Calculated properties

ωB97X-D3(BJ) gives gaseous Sc(OH)(OiPr)2⁺ (doublet, cation of: hydroxodiisopropoxoscandium) a lowest Hirshfeld spin population on one isopropoxo ligand of 0.02 and a highest Hirshfeld spin population on one isopropoxo ligand of 0.97.